Computed values

PbClI [Pnma]
functional: r²SCAN+rVV10
remark: without LO-TO splitting
highest Γ-point phonon frequency: 186 1/cm

Ca2SF2 [P-3m1], strained +1.5% in shear between [0001] and [1-100]
functional: HSE06
remark: without LO-TO splitting
highest Γ-point phonon frequency: 331 1/cm

YVS4 [P-1]
functional: rVV10
remark: without LO-TO splitting
highest Γ-point phonon frequency: 508 1/cm

RbSrH2F [P4/mmm], in the unit cell of RbCaH2F
functional: WC
remark: without LO-TO splitting
highest Γ-point phonon frequency: 1475 1/cm

Cs2NaInBr4 [P2/m]
functional: r2SCAN
remark: without LO-TO splitting
highest Γ-point phonon frequency: 118 1/cm

RuIn3 [P42/mnm], +2% biaxial strain in the (110) plane, other dimensions held
functional: PBEsol
remark: without LO-TO splitting
highest Γ-point phonon frequency: 241 1/cm

Y2CBr2 [R-3m]
functional: PET-MAD-S 1.6+D3(BJ) (machine-learned potential)
remark: without LO-TO splitting
highest Γ-point phonon frequency: 501 1/cm

LaTeF [P4/nmm]
functional: PBEsol
remark: without LO-TO splitting
highest Γ-point phonon frequency: 262 1/cm

TaRu5Si4 [P4/mmm], at p = 4 GPa
functional: r2SCAN
remark: without LO-TO splitting
highest Γ-point phonon frequency: 468 1/cm

Zr2Ti2GeSi [P4mm]
functional: SOGGA
remark: without LO-TO splitting
highest Γ-point phonon frequency: 353 1/cm

Ca2N2H [C2/c], on the lattice of Ba2N2H
functional: r2SCAN
remark: without LO-TO splitting
highest Γ-point phonon frequency: 1179 1/cm

SrGaSb [P3m1]
functional: PBEsol
remark: without LO-TO splitting
highest Γ-point phonon frequency: 174 1/cm

In3Ga5As8 [R3m]
functional: PBEsol
remark: without LO-TO splitting
highest Γ-point phonon frequency: 264 1/cm

AuRhF4 [Cmmm]
functional: rVV10
remark: without LO-TO splitting
highest Γ-point phonon frequency: 472 1/cm

HfTa2Mo3C6 [P4/mmm]
functional: PET-MAD-S 1.6 (machine-learned potential)
remark: without LO-TO splitting
highest Γ-point phonon frequency: 658 1/cm

WGe2 [I4/mmm], uniaxial strain ε = +1% along [110]
functional: BLYP
remark: without LO-TO splitting
highest Γ-point phonon frequency: 242 1/cm